First-principles data

At the r2SCAN+U level, Fe5SiO8 (R3m) shows a magnetic moment per atom of 0.86 μB per atom.

At the DFT (PBE) level, YTi2Ge (Cmcm) shows a mean atomic volume of 20.3 Å³ per atom.

At the the RPA on formation and cohesion (on PBE's orbitals) level, ScZrN2 (I4_1/amd) shows an E_coh (RPA) of 6.76 eV per atom and a formation energy in the random phase approximation of -1.97 eV per atom.

At the r2SCAN meta-GGA level, ZnNi2F6 (P4_2/mnm) shows a density ρ of 4.89 g/cm³, an E_compound − E_competing phases of 2 meV per atom and a cohesive energy (E_coh) of 4.15 eV per atom.

At the r2SCAN meta-GGA level, CaBeSiO4 (P6_3) shows a mean atomic volume of 11.1 Å³ per atom.

According to r2SCAN+rVV10, Co3CrO4(OH)4 (Pm) has a mean atomic volume of 7.0 Å³ per atom.

At the r2SCAN+rVV10 level, ordered LiMg0.5Hg0.5Sb (P-4m2) shows a density ρ of 5.49 g/cm³, an E_compound − E_competing phases of 22 meV per atom and a cohesive energy (E_coh) of 2.38 eV per atom.

According to PBE+U, Na3Ni4O8 (P1) has a mean atomic volume of 10.9 Å³ per atom.